Simulation summary

[HSE06 ΔSCF on r²SCAN+rVV10 geometries] (101̄0)-oriented AlN whose outermost Al atoms each carry one OH and whose outermost N atoms each carry one H, Zr atom (bonded to 4 Cl, and to 2 O of the surface) of intact adsorbed ZrCl4, coverage 1.08 per nm² (remark: its lab check passed, but had no case like this; the surface is metastable, as it has a lower form; its calibration, in a metal, may not carry over; less sure for a transition metal in a compound): core-level Zr 3d5/2 binding energy (from the vacuum level of the adsorbate-free surface, calibrated to one measured line) = 187.20 eV
[r²SCAN ΔSCF on r²SCAN+rVV10 geometries] hydroxylated monoclinic ZrO₂(1̄11) surface (4.5 bridging OH/nm²), surface Zr atom (bonded to 6 O; 1.8 Å below the adsorbate-free surface's top heavy atom) beside intact adsorbed GaEt3, coverage 0.75 per nm² (remark: its lab check passed, but had no case like this; its calibration, in a metal, may not carry over; a bond of the surface opens; less sure for a transition metal in a compound): core-level Zr 3d5/2 binding energy (from the vacuum level of the adsorbate-free surface, calibrated to one measured line) = 186.12 eV
[r²SCAN ΔSCF on r²SCAN+rVV10 geometries] clean GaAs(110) surface, Zr atom (bonded to 3 N and 5 C, and to As of the surface) of intact adsorbed ZrCp(NMe2)3, coverage 0.74 per nm² (remark: its lab check passed, but had no case like this; its calibration, in a metal, may not carry over; less sure for a transition metal in a compound): core-level Zr 3d5/2 binding energy (from the vacuum level of the adsorbate-free surface, calibrated to one measured line) = 185.87 eV
[r²SCAN ΔSCF on r²SCAN+rVV10 geometries] (101) face of alpha-cristobalite SiO₂ carrying 4.9 hydroxyls per square nanometre as single silanols, Zr atom (in C12H29O4Zr; bonded to 4 O, and to 2 O of the surface) of reacted Zr(OiPr)4 (turned into C12H29O4Zr (with H from the slab, on O)), coverage 0.61 per nm² (remark: its lab check passed, but had no case like this; its calibration, in a metal, may not carry over; other products may be lower; less sure for a transition metal in a compound): core-level Zr 3d5/2 binding energy (from the vacuum level of the adsorbate-free surface, calibrated to one measured line) = 186.65 eV